Simulation summary

Fe6AlGe in R-3m by r2SCAN meta-GGA → largest atomic moment 2.68 μB, magnetisation 1.78 T, size of the spin polarisation at Fermi level 62 %, lead of parallel spins over the best other order 29 meV per magnetic atom
Sc3ZnC in Pm-3m, No. 221 by r2SCAN meta-GGA → largest atomic moment 0.15 μB, magnetisation 0.11 T, size of the spin polarisation at Fermi level 52 %, lead of parallel spins over the best other order 12 meV per magnetic atom